DFT results

DFT (r2SCAN) gives the (10-1) facet of ordered NiGe<sub>0.75</sub>Si<sub>0.25</sub> (P2<sub>1</sub>/m) (Ge-terminated, with Ni beneath) an outward relaxation of surface Ge atoms relative to the slab center of -0.12 Å.